Simulation summary

clean Ge(100)-p(2×2) with buckled dimers, O atom (bonded to 2 Ge of the surface) of reacted N2O (split into N2 (with no bond to the surface) and O (on Ge)), coverage = 0.78/nm2 by r²SCAN+rVV10 (remark: other products may be lower) -> smallest r(O–Ge) to a substrate atom 1.74 Å, longest O–Ge bond length to the surface 1.85 Å, Δz above the uppermost heavy atom of the adsorbate-free surface 0.2 Å